* LaPt2B2C (I4/mmm): DFT (r2SCAN) optical absorption per unit volume of a small spherical particle in water between 400 and 700 nm 16 μm²/μm³, optical absorption per unit volume of a small spherical particle in water between 700 and 1350 nm 8.7 μm²/μm³